Simulation summary

Task: estimate the r2SCAN+rVV10 result for YBr2F (space group Immm).
Answer: conduction-band effective mass 0.77 m₀

Task: estimate the r2SCAN+rVV10 result for AgCd₂InS₄ (space group I4̄2m, No. 121).
Answer: splitting of the top two valence bands 0.06 eV

Q: What does r2SCAN+rVV10 give for CaMgBi₂ (space group P4/nmm, No. 129)?
A: The shear modulus μ is 24.1 GPa, the tensile modulus is 59.4 GPa, the Poisson ratio is 0.23, the D_calc is 6.81 g/cm³, the bulk modulus is 35.9 GPa and the A^U is 0.38.

Task: estimate the r2SCAN meta-GGA result for Tb₃CuSiSe₇ (space group P6₃, No. 173).
Answer: Cu-site Vzz 7.97 ×10²¹ V/m², asymmetry parameter η of the Cu EFG tensor 0.00, abs(CQ) for Cu 42.4 MHz, highest Cu NQR frequency 21.2 MHz, Si-site Vzz -0.72 ×10²¹ V/m² and asymmetry parameter η of the Si EFG tensor 0.00

Task: estimate the r2SCAN meta-GGA result for In₃Ga (space group Fm3̄m, No. 225).
Answer: imaginary part of the interband dielectric function at 0.5 eV 82, imaginary part of the interband dielectric function at 0.75 eV 39, imaginary part of the interband dielectric function at 1 eV 67, imaginary part of the interband dielectric function at 1.25 eV 68, imaginary part of the interband dielectric function at 1.5 eV 34 and imaginary part of the interband dielectric function at 2 eV 11

Q: What does HSE06 hybrid DFT give for cesium hydrogen monofluorophosphate (CsHPO₃F) (space group P1̄, No. 2)?
A: The calculated bandgap is 7.16 eV.

Task: estimate the r2SCAN meta-GGA result for Y₂AlB₂ (space group Cmmm, No. 65).
Answer: imaginary part of the interband dielectric function at 0.5 eV 38, imaginary part of the interband dielectric function at 0.75 eV 21, imaginary part of the interband dielectric function at 1 eV 16, imaginary part of the interband dielectric function at 1.25 eV 14, imaginary part of the interband dielectric function at 1.5 eV 16 and imaginary part of the interband dielectric function at 2 eV 14

Task: estimate the r2SCAN meta-GGA result for Co6Al5Ge (space group Cmmm).
Answer: formation enthalpy -0.46 eV/atom

Q: What does r2SCAN meta-GGA give for FeGa₂Se₄ (space group I4̄, No. 82)?
A: The conduction-band effective mass is 2.80 m₀.

Q: What does r2SCAN meta-GGA give for monoclinic double perovskite barium neodymium niobate (space group C2/m, No. 12)?
A: The electron effective mass along b is 0.50 m₀, the electron effective mass in a direction tilted 3 degrees from the c axis is 0.54 m₀ and the electron mass in a direction 3° away from the perpendicular to the b–c plane is 5.8 m₀.

Task: estimate the r2SCAN+rVV10 result for BaAu2SnSb (space group I-4m2).
Answer: ⟨q_Bader⟩(Ba) 1.34 e, ⟨q_Bader⟩(Au) -0.85 e, ⟨q_Bader⟩(Sn) 0.35 e and ⟨q_Bader⟩(Sb) 0.00 e

Task: estimate the r2SCAN+rVV10 result for C₁₂H₁₃Br₂OP (space group Cc, No. 9).
Answer: P-site Vzz 2.45 ×10²¹ V/m², asymmetry parameter η of the P EFG tensor 1, O-site Vzz 8.06 ×10²¹ V/m², asymmetry parameter η of the O EFG tensor 0.27, abs(CQ) for O 4.99 MHz and highest O NQR frequency 1.48 MHz